Simulation summary

r2SCAN gives a near-interface V_C at SiO2/4H-SiC(11-20) (in 4H-SiC, d = 5.3 Å from interface 1, site CN = 4 (Si)) (remark: one site in one model; a metastable level in HSE06; the same calculation in HSE06 missed its lab check) an ε(0/-1) − E_VBM, 4H-SiC of 2.35 eV and an ε(-1/-2) − E_VBM, 4H-SiC of 2.42 eV.